Simulation summary

Compound; Symmetry; Method; Result
Zr10Ir3Bi3O2; #189; PBEsol; volume 18.3 Å³ per atom
La3Se4; #220; r²SCAN; bulk modulus 68 GPa